scalar-relativistic PBE0 run on isolated neutral Re–Os atom pair, classical trajectories on the repulsive branch of the lowest potential curve found, at the stated c.m. energy (remark: not checked against measurements) finished: momentum-transfer cross section (at 100 eV) = 5.08 Å², momentum-transfer cross section (at 300 eV) = 3.53 Å², momentum-transfer cross section (at 1000 eV) = 2.17 Å², momentum-transfer cross section (at 3000 eV) = 1.29 Å²